Simulation summary

Compound	Space group	Method	Plasma frequency ωp [eV]	⟨v_F²⟩^(1/2) [×10⁶ m/s]	ω_log [meV]	Allen–Dynes root-mean-square phonon frequency ω2 [meV]	Product λ⟨ω²⟩ of electron-phonon coupling strength and mean-square phonon energy [meV²]	λ-weighted median phonon energy [meV]
Al2 Si2 Tb1	P-3m1	r2SCAN	4.7	0.75	20	28	220	20